DFT results

| compound | symmetry | case | functional | result |
|---|---|---|---|---|
| Ag2In3Bi | Fmm2, no. 42 | neutral Bi vacancy (V_Bi), simulation box of 36 atoms | r2SCAN+rVV10 | mean density of states in a window of roughly ±0.4 eV centred on E_F 0.379 states/eV per atom |
| Y6AsBi5 | C2/m | - | SevenNet-l3i5 (machine-learned potential) | enthalpy of formation -0.99 eV per atom |